Simulation summary

At the transition-state theory on r2SCAN+rVV10 level, the reaction Si-Si + H2 → Si-H + H-Si of one molecule with one Si-Si bond in silicon (amorphous, hydrogenated, 10 at.% H, cell formula H12Si108) (attack on Si bonded to 4 Si at one representative 2.36 Å bond, displacing Si bonded to 4 Si at 88°, 102° and 111° to the breaking bond) (remark: not checked against measurements; a learned potential made the glass; other bonds change too; some cells of the glass have a lower form; may be several orders of magnitude too high; no tunnelling or back reaction) shows a log10 of the rate per bond in s⁻¹ (in equilibrium with the gas at 1 bar, 25 °C) of -26.3.